First-principles data

Al(CH3)2Cl* dissociation to Al(CH3)2* and Cl* on the Al/Co-terminated CoAl(110) surface at a preadsorbed PF3 coverage of 3.3 nm⁻², slab cell with a surface area of 0.91 nm²
functional: harmonic transition-state theory on RPBE//rev-vdW-DF2
remark: an adsorbate has partly split; the saddle is mainly another motion than the bond's breaking; may be too fast, as any rise to the separated fragments isn't counted; the reactant is unbound in this method, so this means little
log10 of the forward rate constant in s⁻¹ (200 °C): 12.6
log10 of the forward rate constant in s⁻¹ (300 °C): 12.6
log10 of the forward rate constant in s⁻¹ (400 °C): 12.5